Computed values

According to r²SCAN, a Ga atom (neighbours O at 1.80, 1.83 and 1.84 Å; H at 1.66 Å; nearest metal Zn at 2.91 Å; 1.66 Å from the defect) at an O vacancy holding one H (charge +1; as H on metal; the missing O was bonded to 1 In, 1 Ga and 1 Zn; nearest metals Ga at 2.0 Å, Zn at 2.0 Å, In at 2.5 Å, Zn at 3.2 Å and In at 3.4 Å) in amorphous InGaZnO4 (a-InGaZnO4) (remark: such values missed their lab check; a learned potential made the glass) has a quadrupole coupling C_Q of ⁷¹Ga of 13.1 MHz and a field-gradient asymmetry η of 0.62.